According to HSE06, interstitial O in amorphous InGaZnO4 (at a site where it rests at charge 0 as a peroxide ion, with O bonded to Ga at 1.85 Å, In at 2.28 Å, In at 2.29 Å, and O bonded to Zn at 1.96 Å, In at 2.22 Å) (remark: a learned potential made the glass; not checked against measurements, and a related check on crystals missed; a single hole may be bound too weakly; one site in one model) has an effective U parameter (correlation energy) of -0.91 eV.